- TlAs3O8 (P-3, #147): r2SCANh calculated band gap E_g 3.64 eV
- defect chalcopyrite cadmium indium telluride: HSE06 calculated band gap E_g 1.67 eV [expt.: band gap = 1.15 eV (indirect)]
- alpha-uranyl dihydroxide: HSE06 calculated band gap E_g 3.91 eV
- KLiSe (P4/nmm, #129), start: r²SCAN: GW (G₀W₀@r2SCAN) calculated band gap E_g 4.54 eV